Simulation summary

[r2SCAN shifted to the HSE06 gap] BKLi2O3 [Pnma, #62]: RI at 589 nm (along a) = 1.55, refractive index along the b axis at 589 nm = 1.58, c-axis refractive index at 589 nm = 1.56